pristine CoSi₂(111) terminated by a complete Si–Co–Si triple layer, surface Si atom (bonded to 3 Co and 3 Si, and to Cl of the adsorbate; 0.1 Å below the adsorbate-free surface's top heavy atom; one of 2 alike) beside reacted NbCl5 (split into Cl3Nb (on Co and Si) and 2 × Cl (on Si)), surface coverage 0.91 nm⁻²
functional: r2SCAN on r2SCAN+rVV10 geometries
remark: other products may be lower
Bader atomic charge q(Si) in the electronic ground state: 0.99 e
Bader charge on Si in the core-hole state, including the charge of the hole: 0.07 e

bare Si(111) reconstructed 2×2 with adatoms and rest atoms, surface Si atom (bonded to 4 Si; 1.9 Å below the adsorbate-free surface's top heavy atom; one of 2 alike) beside reacted InMe3 (split into CH3In (on Si) and 2 × CH3 (on Si)), surface coverage 0.65 nm⁻²
functional: r2SCAN on r2SCAN+rVV10 geometries
remark: the real surface's full reconstruction is left out; other products may be lower
Bader atomic charge q(Si) in the electronic ground state: 0.00 e
Bader charge on Si in the core-hole state, including the charge of the hole: -1.42 e

dried amorphous SiO2, with strained, exposed Si and 1.4 free OH per nm², Si atom (bonded to 2 H and 2 N) of intact adsorbed SiH2(NHtBu)2, coverage 0.69 per nm²
functional: r2SCAN on r2SCAN+rVV10 geometries
remark: one small patch, and a learned potential made the glass; the surface is metastable, as it has a lower form
Bader atomic charge q(Si) in the electronic ground state: 2.82 e
Bader charge on Si in the core-hole state, including the charge of the hole: 2.33 e
number of electrons gained by the adsorbate on core-hole formation from Bader analysis, which overestimates the charge transfer: 0.11

hafnon (HfSiO₄), Si-on-Hf antisite defect neighboring a Si-on-Hf antisite defect (SiHf–SiHf), charge -2, atom: Si with 3 O at 1.70 to 1.77 Å and 1 Si at 2.36 Å, part of the defect
functional: r2SCAN
ground-state q_Bader(Si): 1.83 e
Si Bader charge variation ΔQ with respect to the perfect lattice: -1.36 e

bare NiSi(010), in the setting Pnma, whose b is the shortest axis, surface Si atom (bonded to 4 Ni and Si, and to N of the adsorbate; 0.1 Å above the adsorbate-free surface's top heavy atom) beside intact adsorbed SiH3(NEt2), coverage 0.89 per nm²
functional: r2SCAN on r2SCAN+rVV10 geometries
remark: the thin slab distorts; the surface is metastable, as it has a lower form
Bader atomic charge q(Si) in the electronic ground state: 0.78 e
Bader charge on Si in the core-hole state, including the charge of the hole: 0.03 e

monoclinic ZrO₂ in P2₁/c, monoclinic, Si dopant on a Zr site neighboring a Si dopant on a Zr site (SiZr–SiZr), charge 0, atom: Si with 6 O at 1.76 to 1.88 Å, part of the defect
functional: r2SCAN
ground-state q_Bader(Si): 3.20 e

4H-SiC in P63mc, B on C's site next to S on C's site, 4H polytype, charge +1, on the C site with 4 Si at 1.89 Å and the C site with 4 Si at 1.88 to 1.90 Å
functional: r2SCAN
Bader effective charge of an individual Si atom at a distance of 1.3 Å from the defect center: 2.51 e
Si Bader charge averaged over 2 atoms located 2.5 Å from the center of the defect: 2.57 e
Si Bader charge averaged over 2 atoms located 2.7 Å from the center of the defect: 2.72 e
Bader effective charge of an individual Si atom at a distance of 3.3 Å from the defect center: 2.57 e
C Bader charge averaged over 2 atoms located 3.5 Å from the center of the defect: -2.72 e
Bader effective charge of an individual Si atom at a distance of 3.6 Å from the defect center: 2.71 e